G0W0 with spin-orbit coupling predicts that galena (PbS) (Fm-3m) has a computed E_gap of 0.42 eV. Experiment gives it a band gap of 0.41 eV (direct).

r²SCAN gives the holmium platinum silicide HoPt7Si2 (I4/mmm) (remark: 4f levels left out) a computed E_gap of 0.00 eV.